Computed values

## Ca at the fcc Cu Σ5 (310)[001] symmetric tilt GB, solute concentration at the boundary of 1 atom/0.81 nm²
r²SCAN results
remark: not checked against measurements
free surface segregation energy E<sub>seg</sub> (bulk Cu substitutional reference, as-cleaved solute site, exothermic negative): -2.75 eV